Calculated properties

1. O solute at an interstitial site of the Σ27 (1 -4 1)/(-11 -4 5) asymmetric boundary in fcc Cu, 35.4°, stability rank 48 (of 91 sites, from the most stable down) by ML interatomic potential, 1.23 solute atoms per nm² of area: PBEsol + Landauer transport (remark: the same calculation in r2SCAN missed its lab check on pure metals' clean boundaries) ΔγGB (specific resistance change from the clean GB) 0.153 fΩ m², RA 0.321 fΩ m², ⟨R⟩, average electron reflection probability 26.6 %, conductance per area from the Landauer formula 0.8314 ×10¹⁵ S/m²
2. interstitial O at the asymmetric 52.2° grain boundary (3 -4 0)/(2 -11 10) (Σ75) in bcc Mo, site ranked 135 of 142 from the most stable by a learned potential, 0.67 solute atoms per nm²: LAK + Landauer transport (remark: the same calculation in r2SCAN missed its lab check on pure metals' clean boundaries) ΔγGB (specific resistance change from the clean GB) 0.044 fΩ m², RA 1.04 fΩ m², electron reflection coefficient R (mean), (3 -4 0) side incidence 54.6 %, electron reflection coefficient R (mean), (2 -11 10) side incidence 53.9 %, conductance per area from the Landauer formula 0.5201 ×10¹⁵ S/m²
3. chlorine at the Σ5 [001](310) symmetrical tilt grain boundary in fcc rhodium, replacing Rh, 4.38 solute atoms per nm²: PBEsol + Landauer transport (remark: the same calculation in r2SCAN missed its lab check on pure metals' clean boundaries; the solute changed the boundary's structure; the functionals differ widely on the added resistance; may not be converged) ΔγGB (specific resistance change from the clean GB) 0.042 fΩ m², RA 0.585 fΩ m², ⟨R⟩, average electron reflection probability 57.9 %, conductance per area from the Landauer formula 0.9890 ×10¹⁵ S/m²
4. hcp Ru asymmetric 70° GB (10 -6 -4 1)/(8 -6 -2 -9) with interstitial F, stability rank 72 (of 79 sites, from the most stable down) by ML interatomic potential, 0.99 solute atoms per nm² of area: LAK + Landauer transport (remark: the same calculation in r2SCAN missed its lab check on pure metals' clean boundaries; it moved off that site as it relaxed) ΔγGB (specific resistance change from the clean GB) 0.132 fΩ m², RA 0.897 fΩ m², electron reflection coefficient R (mean), (10 -6 -4 1) side incidence 56.0 %, electron reflection coefficient R (mean), (8 -6 -2 -9) side incidence 61.3 %, conductance per area from the Landauer formula 0.6536 ×10¹⁵ S/m²
5. Cl-doped asymmetric Σ75 (3 -4 0)/(2 -11 10) grain boundary (52.2°) in CsCl-type NiAl, lowest-energy configuration found, 3.25 solute atoms/nm²: LAK + Landauer transport (remark: the same calculation in r2SCAN missed its lab check on pure metals' clean boundaries; the solute changed the boundary's structure; a lower structure may exist; may not be converged) ΔγGB (specific resistance change from the clean GB) 0.392 fΩ m², RA 1.17 fΩ m², electron reflection coefficient R (mean), (3 -4 0) side incidence 54.4 %, electron reflection coefficient R (mean), (2 -11 10) side incidence 54.9 %, conductance per area from the Landauer formula 0.4670 ×10¹⁵ S/m²